compound & symmetry & system & functional & remark & result \\
\hline
Y2MgMnO6 & P21/c & - & r2SCAN+U & - & Y rms displacement from equilibrium along a, ⟨u_a²⟩^(1/2), at 298 K 0.066 angstrom; √⟨u_b²⟩ of Y at 298 K 0.061 angstrom; √⟨u_c²⟩ of Y at 298 K 0.066 angstrom; Mg rms displacement from equilibrium along a, ⟨u_a²⟩^(1/2), at 298 K 0.066 angstrom; √⟨u_b²⟩ of Mg at 298 K 0.066 angstrom; √⟨u_c²⟩ of Mg at 298 K 0.062 angstrom \\
MnPtPaO6 & C2/c & T = 300 K & r2SCAN meta-GGA & - & median mean free path Λ of thermal energy carriers 27 nm; median velocity of the phonons responsible for heat conduction 2.2 km s⁻¹; median heat-carrier lifetime 12 ps \\
BiMgTeO6 & P-31c & valence-band holes & r2SCAN + SOC & The undoped crystal's own electrons and holes change the coefficient by 10 μV/K or more up to 10²¹ per cm³ at 300 K, up to 10²¹ at 600 K and up to 10²¹ at 900 K, and the second set's often at heavier doping and lower temperature too. Those values hang on the overlap, and on giving electrons and holes the same relaxation time. r2SCAN can close a real gap. HSE06 gives these bands no gap & thermoelectric power at 900 K and a carrier density of 1e+18 cm⁻³ 11 μV K⁻¹; thermoelectric power at 900 K and a carrier density of 1e+19 cm⁻³ 11 μV K⁻¹; thermoelectric power at 900 K and a carrier density of 1e+20 cm⁻³ 11 μV K⁻¹; thermoelectric power at 900 K and a carrier density of 1e+21 cm⁻³ 12 μV K⁻¹ \\
In2Sn3S7 & P21/m & - & r2SCAN meta-GGA & - & static dielectric constant ε0 61.1 \\